DFT results

formula & case & functional & instantaneous local moment along one axis by DMFT on the frontier bands [μB] \\
\hline
orthorhombic CaMoO$_{3}$ & bands: r2scan, kelvin: 600 & r2SCAN+DMFT on the frontier bands at 600 K & 1.6 \\